Relaxed structures from a DFT study of Hf on Al's site next to interstitial H in LaAlO3 (R-3c)

They can include metastable forms, forms that only their symmetry keeps from distorting, and reference structures, such as a clean host or a free molecule. Many lattices were held, and may come from another functional. Learned potentials proposed many of the starting structures, and made any amorphous part.

A supercell with the defect (15 Al, 1 H, 1 Hf, 16 La and 48 O atoms, charge +1, net moment 1 μB), relaxed in r2SCAN:
81
Lattice="0 -6.1994 8.7408 -5.3688 3.0997 8.7408 -5.3688 -3.0997 -8.7408" pbc="T T T"
La -5.314 -3.018 -5.435
Al -2.699 -1.548 -4.36
O -6.789 -2.505 -3.3
O -4.102 -2.292 -3.339
O -5.243 -4.729 -3.128
Al -5.361 -3.097 -2.169
La -2.678 -1.56 -1.174
O -5.495 -1.483 -1.196
La -5.348 -6.205 -1.083
La -8.057 -1.533 -1.094
O -6.643 -3.918 -1.019
O -3.942 -3.691 -1.049
Al -8.058 -4.644 0.016
O -1.426 -0.706 0.872
O -4.114 -5.383 1.043
O -6.878 -0.692 0.983
O -6.791 -5.548 1.083
La -5.447 -3.168 1.097
O -2.498 -3.246 1.135
O -4.276 -0.972 1.085
O -9.528 -0.937 1.122
O -5.312 -7.799 1.181
O -7.984 -3.15 1.172
Al -5.385 -6.194 2.205
Al -8.062 -1.545 2.191
Hf -2.691 -1.53 2.2
O -2.687 0.286 3.091
O -5.529 -4.633 3.229
O -8.126 0.07 3.205
O -3.957 -6.855 3.29
La -2.654 -4.765 3.3
La -8.065 -4.643 3.295
O -3.972 -2.714 3.324
O -6.59 -2.149 3.257
La -5.501 0.127 3.269
O -6.617 -6.962 3.395
O -9.264 -2.372 3.396
O -1.16 -2.096 3.384
H -3.919 -1.275 3.849
Al -8.055 -7.705 4.382
Al -5.418 -3.155 4.405
Al -10.713 -3.101 4.399
O -6.852 -3.818 5.386
O -1.463 -3.823 5.373
O -6.796 0.63 5.448
O -4.107 0.799 5.352
O -2.605 -6.262 5.536
La -5.392 -6.204 5.475
O -9.508 -4.069 5.469
O -4.171 -4.08 5.529
La -8.049 -1.56 5.469
O -5.267 -1.64 5.538
O -7.972 -6.265 5.583
La -2.623 -1.562 5.627
Al -5.351 -0.013 6.525
Al -2.691 -4.664 6.559
Al -8.061 -4.649 6.562
O -5.416 1.605 7.533
O -6.608 -5.235 7.641
O -1.215 -5.247 7.606
La -5.379 -3.096 7.638
O -2.771 -3.054 7.594
O -8.171 -3.04 7.56
O -6.61 -0.834 7.686
O -3.933 -0.629 7.654
O -9.283 -5.462 7.756
O -3.897 -5.509 7.77
Al -10.721 -6.187 8.714
Al -5.405 -6.193 8.725
Al -8.044 -1.575 8.724
La -8.07 -4.647 9.815
La -2.683 -4.56 9.786
O -6.789 -2.525 9.795
O -4.107 -2.279 9.756
La -5.309 -0.03 9.793
O -5.272 -4.704 9.927
Al -5.368 -3.076 10.916
O -5.49 -1.449 11.901
O -6.649 -3.88 12.097
O -3.973 -3.649 12.061
La -5.358 -3.105 14.219

A supercell with the defect (31 Al, 1 H, 1 Hf, 32 La and 96 O atoms, charge +1, net moment 1 μB), relaxed in PBEsol:
161
Lattice="0 0 -13.1112 0 -12.3987 4.3704 -10.7376 6.1994 4.3704" pbc="T T T"
Al -0.002 -6.166 -10.925
O -0.205 -4.576 -9.909
O -2.894 0.038 -9.883
O -1.273 -7.042 -9.796
O -3.906 -2.466 -9.802
O -1.241 -2.105 -9.812
La -5.361 0.02 -9.843
La -0.005 -0.001 -9.835
O -6.622 2.217 -9.802
La -8.004 4.511 -9.813
Al -0.003 -3.094 -8.742
O -1.428 -8.703 -7.68
O -4.139 -4.067 -7.655
O -1.452 -3.747 -7.689
La -2.678 -1.547 -7.66
O -6.79 0.609 -7.672
O -1.433 0.568 -7.696
O -4.115 0.916 -7.669
O -2.532 -6.237 -7.592
La -0.008 -6.188 -7.634
O -5.185 -1.569 -7.6
O -7.88 3.063 -7.608
La -5.361 3.085 -7.633
O -9.525 5.203 -7.629
Al -2.689 -4.647 -6.553
Al -5.36 0.019 -6.553
Al -0.007 0.002 -6.561
Al -8.058 4.638 -6.551
Hf -8.075 -4.636 -6.533
O -8.199 -2.819 -5.621
O -1.242 -10.211 -5.461
O -5.549 -7.695 -5.537
La -2.674 -7.744 -5.453
O -0.179 -7.725 -5.507
O -1.233 -5.232 -5.464
O -2.858 -3.063 -5.514
La -0.011 -3.101 -5.47
O -5.529 1.604 -5.514
La -2.696 1.554 -5.473
O -3.932 -9.868 -5.435
O -3.907 -5.555 -5.409
La -5.312 -3.013 -5.44
O -1.257 -0.897 -5.443
O -6.592 -0.827 -5.397
O -3.934 -0.598 -5.449
O -9.33 -0.495 -5.394
La -8.044 1.575 -5.45
O -9.28 3.742 -5.41
O -6.553 -5.183 -5.327
H -9.303 -4.471 -4.891
Al -2.682 -10.848 -4.378
Al -0.002 -6.2 -4.372
Al -2.689 -1.55 -4.376
Al -8.057 -1.486 -4.353
Al -5.338 -6.208 -4.338
La -0.007 -9.305 -3.289
O -4.121 -7.197 -3.297
O -6.809 -6.86 -3.298
O -1.454 -6.827 -3.317
La -2.679 -4.652 -3.271
O -6.8 -2.53 -3.313
O -1.431 -2.501 -3.314
O -9.49 -2.192 -3.319
O -4.124 -2.209 -3.317
La -0.09 -0.077 -3.301
La -5.367 0.011 -3.271
O -9.505 2.116 -3.295
O -4.154 2.136 -3.266
O -6.824 2.469 -3.308
La -8.058 4.639 -3.279
O -2.479 -9.334 -3.236
O -10.528 -4.709 -3.248
O -5.16 -4.708 -3.165
O -7.858 -0.03 -3.195
O -2.536 -0.034 -3.235
O -10.552 4.609 -3.219
La -7.988 -4.66 -3.095
Al -2.68 -7.749 -2.191
Al -10.726 -3.103 -2.202
Al -5.359 -3.095 -2.178
Al -0.019 -3.115 -2.182
Al -8.057 1.553 -2.18
O -0.217 -10.797 -1.184
O -5.553 -1.501 -1.159
O -3.91 -8.665 -1.062
O -6.61 -8.337 -1.08
O -1.231 -8.298 -1.093
O -8.226 -6.169 -1.124
La -5.354 -6.212 -1.075
O -2.896 -6.176 -1.137
La 0.001 -6.183 -1.106
O -1.268 -4.064 -1.108
O -6.622 -3.993 -1.053
O -9.292 -3.689 -1.076
La -2.72 -1.551 -1.078
O -0.304 -1.613 -1.071
La -8.053 -1.531 -1.085
O -9.287 0.63 -1.055
O -6.604 0.993 -1.071
O -8.273 3.123 -1.138
O -3.941 -3.665 -1.048
O -3.915 0.66 -1.039
Al -5.367 -9.296 0
Al -0.041 -9.289 -0.026
Al -2.687 -4.651 -0.004
Al -8.056 -4.649 0.023
Al -0.053 -0.066 0.019
Al -5.371 0.003 0.001
Al -8.046 4.619 -0.019
O -1.507 -9.918 1.02
O -6.837 -0.641 1.028
O -5.172 -7.768 1.112
La -2.699 -7.735 1.066
O -6.809 -5.608 1.079
O -1.432 -5.612 1.059
O -9.489 -5.297 1.068
O -4.118 -5.292 1.072
O -7.881 -3.136 1.146
La -5.368 -3.107 1.095
O -2.484 -3.129 1.134
La -0.011 -3.117 1.092
O -9.508 -0.971 1.093
O -4.146 -0.99 1.077
O -1.482 -0.614 1.08
O -10.552 1.525 1.119
La -8.059 1.53 1.075
La -2.69 1.551 1.094
O -6.798 3.636 1.051
O -9.49 4.022 1.103
O -5.175 1.495 1.166
Al -2.689 -10.843 2.182
Al -5.369 -6.203 2.179
Al -8.05 -1.549 2.181
Al -2.69 -1.546 2.187
Al -5.36 3.092 2.179
O -2.831 -9.248 3.226
La -8.052 -4.655 3.206
O -5.553 -4.623 3.222
O -8.22 0.034 3.229
O -1.224 -11.424 3.271
La -5.357 -9.299 3.264
La -0.126 -9.178 3.275
O -6.61 -7.152 3.255
O -9.308 -6.771 3.311
O -3.945 -6.787 3.305
La -2.676 -4.643 3.268
O -9.271 -2.463 3.338
O -6.577 -2.104 3.251
O -9.319 2.479 3.3
Al -5.346 -3.08 4.342
Al -2.695 -7.738 4.374
Al -8.053 1.544 4.372
O -6.796 -3.683 5.336
O -4.117 -8.416 5.423
O -7.755 -6.294 5.435
La -5.29 -6.235 5.428
O -9.64 -4.104 5.415
La -8.057 -1.456 5.417
O -9.477 0.884 5.432
O -10.565 -1.582 5.535
O -9.387 -5.933 7.555

A supercell with the defect (31 Al, 1 H, 1 Hf, 32 La and 96 O atoms, charge +1, net moment 1 μB), relaxed in RPBE:
161
Lattice="0 0 -13.1112 0 -12.3987 4.3704 -10.7376 6.1994 4.3704" pbc="T T T"
Al -0.002 -6.168 -10.925
O -0.202 -4.582 -9.9
O -2.89 0.033 -9.876
O -1.28 -7.044 -9.805
O -3.914 -2.464 -9.811
O -1.248 -2.116 -9.811
La -0.006 -0.002 -9.834
O -6.627 2.216 -9.809
La -8.005 4.511 -9.812
Al -0.003 -3.095 -8.742
O -1.423 -8.691 -7.678
La -5.29 -6.231 -7.681
O -4.132 -4.054 -7.654
O -1.444 -3.747 -7.68
La -2.679 -1.546 -7.659
O -6.785 0.619 -7.671
O -1.427 0.578 -7.697
O -4.108 0.915 -7.662
O -2.534 -6.229 -7.602
La -0.007 -6.188 -7.634
O -5.19 -1.562 -7.61
O -7.885 3.067 -7.614
La -5.36 3.087 -7.634
O -9.515 5.217 -7.631
Al -2.688 -4.647 -6.553
Al -5.36 0.018 -6.553
Al -0.007 0.002 -6.562
Al -8.058 4.638 -6.551
Hf -8.077 -4.638 -6.532
O -8.195 -2.823 -5.609
O -1.249 -10.209 -5.468
O -5.546 -7.701 -5.53
La -2.674 -7.746 -5.454
O -0.174 -7.73 -5.499
O -1.241 -5.243 -5.463
O -2.854 -3.069 -5.505
La -0.012 -3.103 -5.47
O -1.265 -0.896 -5.451
O -5.525 1.599 -5.506
La -2.697 1.554 -5.473
O -3.938 -9.877 -5.434
O -3.916 -5.553 -5.419
La -5.313 -3.017 -5.44
O -6.6 -0.826 -5.406
O -3.94 -0.608 -5.45
O -9.336 -0.506 -5.393
La -8.044 1.574 -5.45
O -9.289 3.744 -5.419
O -6.556 -5.198 -5.325
H -9.294 -4.449 -4.888
Al -2.682 -10.848 -4.377
Al -0.002 -6.2 -4.372
Al -2.69 -1.551 -4.376
Al -5.336 -6.209 -4.337
Al -8.057 -1.485 -4.349
La -0.005 -9.303 -3.288
O -4.114 -7.187 -3.298
O -6.801 -6.863 -3.291
O -1.446 -6.829 -3.309
O -10.539 -4.702 -3.255
La -2.678 -4.651 -3.271
O -6.794 -2.523 -3.315
O -1.425 -2.49 -3.312
O -9.482 -2.196 -3.309
O -4.117 -2.211 -3.309
La -0.092 -0.074 -3.307
La -5.366 0.013 -3.271
O -9.498 2.126 -3.296
O -4.147 2.147 -3.267
O -6.817 2.467 -3.3
La -8.057 4.64 -3.279
O -2.483 -9.329 -3.242
O -5.162 -4.703 -3.173
O -7.861 -0.025 -3.2
O -2.542 -0.028 -3.243
O -10.556 4.614 -3.225
La -7.994 -4.661 -3.102
Al -2.68 -7.749 -2.19
Al -10.728 -3.103 -2.201
Al -5.36 -3.095 -2.178
Al -0.019 -3.114 -2.181
Al -8.057 1.553 -2.179
O -0.214 -10.802 -1.177
O -5.552 -1.505 -1.153
O -3.917 -8.663 -1.07
O -6.617 -8.348 -1.079
O -1.238 -8.307 -1.091
O -8.22 -6.173 -1.117
La -5.356 -6.212 -1.076
O -2.892 -6.179 -1.131
La 0 -6.184 -1.105
O -1.275 -4.061 -1.115
O -6.628 -3.989 -1.058
O -9.301 -3.701 -1.075
La -2.719 -1.553 -1.079
O -0.297 -1.618 -1.063
La -8.054 -1.534 -1.085
O -9.295 0.632 -1.063
O -6.611 0.984 -1.068
O -8.271 3.119 -1.132
O -3.947 -3.675 -1.047
O -3.923 0.66 -1.048
Al -5.367 -9.295 0.001
Al -0.042 -9.287 -0.027
Al -2.686 -4.651 -0.004
Al -8.056 -4.649 0.022
Al -0.054 -0.064 0.02
Al -5.372 0.003 0.001
Al -8.047 4.617 -0.02
O -1.5 -9.92 1.028
O -6.828 -0.643 1.038
O -6.791 3.644 1.049
O -5.177 -7.763 1.105
La -2.699 -7.734 1.069
O -6.802 -5.596 1.078
O -1.425 -5.603 1.058
O -9.482 -5.3 1.075
O -4.11 -5.293 1.081
O -7.887 -3.131 1.139
La -5.368 -3.105 1.094
O -2.487 -3.125 1.128
La -0.009 -3.115 1.095
O -9.501 -0.96 1.093
O -4.138 -0.98 1.076
O -1.474 -0.616 1.089
O -10.557 1.531 1.112
La -8.058 1.531 1.077
La -2.689 1.552 1.094
O -9.483 4.021 1.111
O -5.178 1.5 1.158
Al -2.69 -10.843 2.183
Al -5.369 -6.203 2.179
Al -8.051 -1.549 2.182
Al -2.69 -1.547 2.187
Al -5.36 3.092 2.179
O -2.83 -9.256 3.235
O -6.619 -7.15 3.246
La -8.052 -4.656 3.207
O -5.548 -4.63 3.231
O -8.215 0.029 3.236
O -1.232 -11.435 3.271
La -5.359 -9.3 3.265
La -0.125 -9.183 3.277
O -9.316 -6.78 3.313
O -3.951 -6.799 3.303
La -2.678 -4.643 3.269
O -9.279 -2.461 3.329
O -6.585 -2.116 3.252
La -5.362 0.017 3.268
O -9.324 2.47 3.3
Al -5.345 -3.079 4.342
Al -2.695 -7.739 4.374
Al -8.053 1.544 4.372
O -6.784 -3.684 5.346
O -4.109 -8.416 5.433
O -7.758 -6.293 5.427
O -9.635 -4.094 5.41
La -8.055 -1.455 5.419
O -9.471 0.884 5.44
O -10.566 -1.579 5.529
O -9.395 -5.931 7.553
